The (110) surface of monoclinic Ti₂In₂O₇ [C2/m] (10.4 Å thick film) was studied in MACE-MPA-0 (machine-learned potential), where its specific surface energy equals 0.88 J m-2. Within optB86b-vdW, rhombohedral Cu₂Ni₂Ru [R-3m] (remark: doubtful: it includes the strain energy of another functional's geometry) is found to have a formation energy of 0.08 eV per atom. Within DFT-PBEsol, neutral Y_Ni (next to 12 Ni, 1 Si and 1 Y) in monoclinic Ni₁₁YSi [C2/m] (26 atoms per supercell) is found to have a density of states N(E) averaged over approximately EF ± 0.4 eV of 1.195 states/eV per atom, a total spin moment ms of the cell of 0.000 Bohr magnetons and a maximum local spin moment of 0.000 Bohr magnetons. A (11-20) surface slab of ReCsCl₆ (slab thickness of about 14 Å, indexed in the ordered cell, Cl atoms nearest the surface replaced with F) was studied in hybrid DFT (HSE06), where its valence band maximum below the vacuum level equals 7.23 eV. The (100) surface of orthorhombic Co₂N (dicobalt nitride) [Pnnm] (6.3 Å thick film) was studied in hybrid DFT (HSE06), where its density of states N(E) averaged over approximately EF ± 0.2 eV equals 0.285 states/eV per atom. Within DFT-PBEsol, C_N (site 5 of 6) in trigonal Al₅GaN₆ [P3m1] (doped with 16.7% carbon) (remark: doubtful) is found to have a total spin moment ms of the cell of 0.210 Bohr magnetons and a maximum local spin moment of 0.098 Bohr magnetons. Sn_Mg (14-fold site) in tetragonal AlPdMg₅ [P4/mmm] (1 out of 20) was studied in DFT-PBEsol, where its substitution energy equals -0.05 eV. Within PET-OMat-S (machine-learned potential), the (110) surface of tetragonal AlCo₂Mo [P4/mmm] (7.6 Å thick film) is found to have a specific surface energy of 2.56 J m-2. Sn_Bi in a sheet of Bi₂MgTe₄ (1 out of 8) was studied in r²SCAN+rVV10 (remark: doubtful: it includes the strain energy of another functional's geometry), where its substitution energy equals 0.33 eV. An ultrathin sheet of triclinic Be₂H₃BO₅ [P1] (1-layer-thick film) was studied in optPBE-vdW (remark: doubtful: it includes the strain energy of another functional's geometry), where its formation energy equals -1.94 eV per atom. Within hybrid DFT (HSE06), tetragonal Al₅CuNi₃Ir [P4mm] is found to have a density of states N(E) averaged over approximately EF ± 0.2 eV of 0.242 states/eV per atom. The (11-20) surface of trigonal CdScCsBr₆ [P312] (10.5 Å thick film) was studied in DFT (r2SCAN), where its calculated minimum direct energy gap equals 3.300 eV.